amorphous InGaZnO4 of low density (5.24 g/cm³), Ga atom (bonded to 5 O; 2.85 Å from the defect) at an O vacancy holding two H (charge +2; as one H on metal and a hydroxyl; the missing O was bonded to 2 Ga and 2 Zn; nearest metals Ga at 1.8 Å, Ga at 1.9 Å, Zn at 2.6 Å, Zn at 3.4 Å and Zn at 3.6 Å) by DFT (r2SCAN) (remark: such values missed their lab check; a learned potential made the glass; includes a lasting rearrangement of the glass; the sign means little, as η is near 1) -> ⁷¹Ga QCC (C_Q) 21.2 MHz, asymmetry parameter η of the electric field gradient tensor 0.99
Ga2O3 with an amorphous structure, Ga atom (bonded to 5 O at 1.81 to 2.15 Å), defect-free, quenched sample 3 by r²SCAN with semicore states (remark: such values missed their lab check; a learned potential made the glass) -> ⁷¹Ga QCC (C_Q) -26.0 MHz